First-principles data

monoclinic LiSr2SiO4F (P21/m, monoclinic) | r²SCAN | rms displacement at 298 K (Si, a) 0.074 Å | rms displacement at 298 K (Si, b) 0.070 Å | rms displacement at 298 K (Si, c) 0.060 Å | rms displacement at 298 K (O, a) 0.118 Å | rms displacement at 298 K (O, b) 0.112 Å | rms displacement at 298 K (O, c) 0.096 Å
orthorhombic CuIrSiS4 (Imma, orthorhombic), electrons as charge carriers | r2SCAN + spin-orbit coupling | Seebeck coefficient at 300 K (doping 1e+18 per cm³) -400 μV/K | Seebeck coefficient at 300 K (doping 1e+19 per cm³) -211 μV/K | Seebeck coefficient at 300 K (doping 1e+20 per cm³) -77 μV/K | Seebeck coefficient at 300 K (doping 1e+21 per cm³) -57 μV/K
rhombohedral YBO3 (yttrium orthoborate) (R-3c, rhombohedral), at a temperature of 300 K | r²SCAN | lattice thermal conductivity within one 100 nm grain (a) 5.0 W/(m K) | lattice thermal conductivity within one 100 nm grain (b) 5.0 W/(m K) | lattice thermal conductivity within one 100 nm grain (c) 4.4 W/(m K)
tetragonal MgZnO2 (I-42d, tetragonal), hole carriers | HSE06 + spin-orbit coupling | highest power factor over relaxation time (300 K) 27 ×10¹⁰ W/(m K² s) | highest power factor over relaxation time (600 K) 55 ×10¹⁰ W/(m K² s) | highest power factor over relaxation time (900 K) 68 ×10¹⁰ W/(m K² s)
SrCa2BN3 (P4/mmm) | r²SCAN | mean longitudinal polar phonon 56 meV
orthorhombic CaCTeO5 (Pbca, orthorhombic) | r²SCAN | rms displacement along one axis at 0 K (Ca) 0.049 Å | rms displacement along one axis at 0 K (C) 0.053 Å | rms displacement along one axis at 0 K (Te) 0.035 Å | rms displacement along one axis at 0 K (O) 0.062 Å
Li2Mn(SO4)2 (P21/c) | r2SCAN+U | rms displacement along one axis at 0 K (Li) 0.087 Å | rms displacement along one axis at 0 K (Mn) 0.047 Å | rms displacement along one axis at 0 K (S) 0.043 Å | rms displacement along one axis at 0 K (O) 0.064 Å
double perovskite NiMnIn2O6, at a temperature of 300 K | r2SCAN+U | cubic forces at classical thermal displacements percent of harmonic 14 | four phonon percent of heat carrying phonons scattering 13 | tunnelling percent of conductivity 16
tetragonal SrLa4ON4 (I4/m, tetragonal) | r²SCAN | energy of formation -1.80 eV/atom
monoclinic Zn2NiV3O8 (C2, monoclinic) | r2SCAN+U | mean phonon frequency (Zn) 188 cm-1 | mean phonon frequency (Ni) 227 cm-1 | mean phonon frequency (V) 284 cm-1 | mean phonon frequency (O) 457 cm-1
orthorhombic LaAg2 (Imma, orthorhombic) | r²SCAN | plasma energy (a) 4.3 eV | plasma energy (b) 3.5 eV | plasma energy (c) 3.9 eV
rhombohedral Sc2InS (R-3m, rhombohedral) | r²SCAN | phonon energy below which half of the resistivity at 77 K lies 7.6 meV